## CdHgSSe (space group #156), V_{Hg} (q = 0) center, 36-atom supercell, referenced to the pure elements
PBE results
energy of formation: 2.1 eV

## ordered In0.2Al0.8Sb (space group #8), V_{Al} (q = 0) center (site 3 of 4), 30-atom supercell, referenced to the pure elements
PET-OMat-S (machine-learned potential) results
energy of formation: 2.4 eV

## AlB2-type HfB2, V_{B} (q = 0) center, 24-atom cell, B-rich growth conditions
SevenNet-l3i5 (machine-learned potential) results
energy of formation: 2.0 eV

## NbTi3O8 (space group #65), V_{O} (q = 0) center (site 2 of 3), 24-atom supercell, referenced to the pure elements
r2SCAN results
energy of formation: 6.1 eV

## WSiC2 (space group #186), V_{Si} (q = 0) center, 32-atom supercell, referenced to the pure elements
SevenNet-l3i5 (machine-learned potential) results
energy of formation: 4.4 eV

## HfSn3S8 (space group #166), Sn_{S} (q = 0) center (next to 3 Sn), 24-atom supercell, referenced to the pure elements
r2SCAN results
energy of formation: 1.3 eV

## ZnGaPS (space group #160), P_{S} (q = 0) center, 28-atom supercell, referenced to the pure elements
PBEsol+D3(BJ) results
remark: doubtful: it includes the strain energy of another functional's geometry
energy of formation: 2.3 eV

## Si3CSn2 (space group #156), Si_{i} (q = 0) center, 24-atom supercell, referenced to the pure elements
PBEsol results
energy of formation: 2.2 eV

## YNi2B2C (space group #139), V_{B} (q = 0) center, 30-atom supercell, referenced to the pure elements
PET-OMat-S (machine-learned potential) results
energy of formation: 2.5 eV

## α-quartz GeO2, Cu_{i} (q = 0) center, 27-atom cell, Ge-rich growth conditions
PBEsol results
remark: doubtful
energy of formation: 2.6 eV

## ordered Sn0.3Ge0.4Si0.3 (space group #8), V_{Si} (q = 0) center (next to 1 Ge and 3 Si), 30-atom supercell, referenced to the pure elements
r2SCAN results
remark: doubtful
energy of formation: 1.2 eV

## ordered CoGe0.25Si0.75 (space group #146), V_{Co} (q = 0) center (next to 6 Co, 1 Ge and 6 Si), 32-atom supercell, referenced to the pure elements
LDA results
energy of formation: 1.6 eV